Formula	Space group	Functional	Occupation n_4d per Y atom	Occupied Y 4d band center relative to the Fermi level [eV]	Occupation n_5d per Pt atom	Occupied Pt 5d band center relative to the Fermi level [eV]	Occupation n_3p per Al atom	Occupied Al 3p band center relative to the Fermi level [eV]
hexagonal Y₃PtAl₃Si₂	P6̄2m	r²SCAN	2.2	-2.88	8.9	-4.53	2.2	-3.89